We ran LAK on Y3IrAg2 [P-3m1, #164] and found that its formation energy is -0.5 eV/atom.

When ordered K0.5Na0.5BaBr3 [R3, #146] ((0001) plane strained biaxially by -1.5%) is calculated with PET-OMat-S (machine-learned potential), the volume is 41 Å³/atom.

We ran GAM on Li2LaGaO4 [I-42m, #121] and found that its formation energy is -2.2 eV/atom.

We ran r²SCAN on MgCu2GeTeSe3 [Cm] and found that its mean distance from Se to its 4 nearest neighbours is 2.464 Å and its mean distance from Te to its 4 nearest neighbours is 2.623 Å.